DFT results

compound & symmetry & case & theory & remark & result \\
\hline
Hf$_{2}$Si$_{2}$PI & P4mm & +2% [001] uniaxial strain & DFT-PBEsol & - & energy relative to the unstrained structure 1.464 meV/atom; uniaxial stress (+ tensile, − compressive) 1.160 GPa \\
alpha-NiS & P63/mmc & +2.4% biaxial strain in the (11-20) plane, other dimensions held & DFT-PBEsol & - & mean nearest-neighbour distance 2.365 Å; minimum first-shell distance around S 2.365 Å; largest S–ligand distance in the first coordination shell 2.400 Å \\
YAlGa$_{2}$N$_{4}$ & Pm & - & r²SCAN+D3(BJ) & - & computed bandgap 2.1 eV \\
In$_{2}$GaAlO$_{6}$ & R3 & +2% [0001] uniaxial strain & revPBE & - & electron effective mass m* 0.24 m0 \\
TiSiC$_{2}$ & P6$_{3}$mc & - & DFT (r2SCAN) & doubtful: it includes the strain energy of another functional's geometry & formation enthalpy -0.2 eV/atom \\
CuAu-ordered GaInSb$_{2}$ & - & - & DFT-PBEsol & - & density 5.633 g/cm³; mean nearest-neighbour distance 2.706 Å; unit-cell edge length a 4.463 Å; c-axis length 6.334 Å; ⟨d$_{NN}$⟩ (Sb site, 4-fold coordination) 2.738 Å \\
CuAlNF & P3m1 & - & WC & - & minimum optical phonon frequency ω$_{min}$ at the Γ point (imaginary modes negative) -47.26 cm^-1 \\
ZrTiN$_{2}$ & P$\bar{6}$m2 & - & DFT-PBE & doubtful & avg. Fermi velocity v$_{F}$ 4.225 10⁵ m/s \\
Na$_{3}$AsS$_{4}$ & P$\bar{4}$2$_{1}$c & biaxial ε$_{∥}$ = -2.4%, (100) plane & MACE-MPA-0 (machine-learned potential) & - & energy relative to the unstrained structure 3.824 meV/atom; half-trace of the in-plane stress tensor (compression negative) -1.120 GPa \\
MgCdO$_{2}$ & P3m1 & in the MgZnO$_{2}$ lattice & DFT (r2SCAN) & - & mean nearest-neighbour distance 1.914 Å; ⟨d$_{NN}$⟩ (Cd site, 4-fold coordination) 2.064 Å \\
Al4TeSeS2 & P3m1, no. 156 & - & PBE+D3(BJ) & - & unit-cell edge length a 3.726 Å; c-axis length 16.15 Å; density 3.237 g/cm³; mean nearest-neighbour distance 2.439 Å; minimum first-shell distance around S 2.365 Å; largest S–ligand distance in the first coordination shell 2.367 Å \\
HfTiNb2N4 & P2/m & -0.5% uniaxial strain along [001] & LAK & - & atomic volume 11 Å3/atom \\
ReSSe & P6$_{3}$mc & - & PBE+D3(BJ) & - & density 9.238 g/cm³; mean nearest-neighbour distance 2.435 Å; unit-cell edge length a 3.130 Å; c-axis length 12.59 Å; ⟨d$_{NN}$⟩ (Re site, 6-fold coordination) 2.471 Å \\
Ge$_{3}$Si & R$\bar{3}$m & biaxial ε$_{∥}$ = +2%, (0001) plane & DFT-PBEsol & - & energy relative to the unstrained structure 9.028 meV/atom; half-trace of the in-plane stress tensor (compression negative) 3.274 GPa \\
Cs$_{2}$Sn$_{2}$Br$_{3}$I$_{3}$ & Cmmm & -1% [100] uniaxial strain & DFT-PBEsol & - & largest Cs–ligand distance in the first coordination shell 4.900 Å; strain averaged over the two transverse directions 0.120 % \\
Ga$_{4}$Al$_{3}$P$_{7}$ & R3m & - & GFN1-xTB (tight binding) & - & polycrystalline shear modulus in the Voigt-Reuss-Hill approximation 36.84 GPa; Hill Young's modulus E$_{H}$ 93.82 GPa; elastic modulus C$_{11}$ 125.1 GPa; elastic modulus C$_{12}$ 45.45 GPa; elastic modulus C$_{13}$ 37.69 GPa; elastic modulus C$_{33}$ 128.7 GPa \\